Calculated properties

According to DFT-r2SCAN, V_O^{0} in monoclinic CuAlO(AsO4) (P21/c, monoclinic) has a change of the net moment by a vacancy of 0.00 μB.
At the r2SCAN+rVV10 level, monoclinic P4S4 (001) (P21/c, monoclinic) shows a surface energy of 0.2 J/m².
At the RPBE level, rhombohedral RbIn (0001) (R-3m, rhombohedral) shows an adsorption energy of H by RPBE of 0.26 eV.
According to DFT-r2SCAN, rhombohedral Co3Al3Si (R-3m, rhombohedral) has a shear modulus of 103 GPa and a Young's modulus of 258 GPa.
At the DFT-r2SCAN level, tetragonal MnCo2Ga3 (P4/mmm, tetragonal) shows a volume of 12 Å³ per atom.
At the DFT-r2SCAN level, monoclinic Ca3GeSi2O9 (C2/c, monoclinic) shows a shear modulus of 47 GPa and a Young's modulus of 119 GPa.
At the DFT-r2SCAN level, Zn at infinite dilution in cubic W31Zn (Fm-3m, cubic) shows a heat of solution of the dopant of 1.17 eV, a heat of solution of the dopant at saturation of 1.17 eV, a change of volume by one atom of the dopant of -1.7 Å³ and a binding energy of the dopant with a vacancy of 0.32 eV.
At the r2SCAN+rVV10 level, orthorhombic PrCuGe2 (001) (Cmcm, orthorhombic) shows a work function of 3.9 eV.
At the r2SCAN+rVV10 level, monoclinic Cu2SnSe2S (001) (Cc, monoclinic) shows a surface energy of 0.4 J/m².
At the DFT-r2SCAN level, tetragonal Ta8Rh (100) (I4/mmm, tetragonal) shows a surface energy of 2.9 J/m².
At the DFT-r2SCAN level, tetragonal Sc2MgGa2 (201) (P4/mbm, tetragonal) shows a surface energy of 1.2 J/m².
At the DFT-HSE06 level, Ca4Ti3O10 (Pbca) shows a calculated least direct gap of 4.10 eV, a density of 3.90 g/cm³ and an energy above competing phases of 17 meV/atom.